First-principles data

- a-HfO2 with OH coverage of 6.7 nm⁻², surface Hf atom (bonded to 6 O, and to I of the adsorbate; 3.3 Å below the adsorbate-free surface's top heavy atom) beside intact adsorbed EtI, coverage 0.84 per nm²: r2SCAN on r2SCAN+rVV10 geometries (remark: one small patch, and a learned potential made the glass) Bader charge on Hf in the ground state 2.59 e, final-state partial charge on Hf from Bader analysis, including the charge of the core hole 2.72 e